| formula | symmetry | case | functional | remark | result |
|---|---|---|---|---|---|
| PbBr$_3$ | C2/m, no. 12 | strained +1.12% in shear between [100] and [010] | r²SCAN+rVV10 | - | energy relative to the unstrained cell 0.161 meV/atom; shear stress 0.140 GPa |
| CoWN$_2$ | P6$_3$mc, no. 186 | - | r2SCAN | not the ground state | computed band gap 0.00 eV |